Computed values

pyrite-type GeN₂, Ni_{N}, 1/16 substitution / evGW0@r2SCAN / computed widest gap near the Fermi level: 1.390 eV / computed gap between filled and empty levels: 1.390 eV
rhombohedral V₃C₂ [R-3c], (0001) face, 9.1 Å thick / rMS-RPBEl / density of states within about 0.2 eV of the Fermi level: 0.775 states/eV per atom
Rh2Cu5 [P-1], neutral H interstitial, 28-atom cell / r2SCAN+D3(BJ) / density of states within about 0.4 eV of the Fermi level: 0.847 states/eV per atom
hexagonal In₃RuY₂ [P6₃/mmc], (10-10) face, 5.0 Å thick / PBEsol+DMFT / largest lasting moment of a d shell in the paramagnet: 0.115 μB / largest instantaneous moment of a d shell: 1.527 μB / mass enhancement of the quasiparticles: 1.049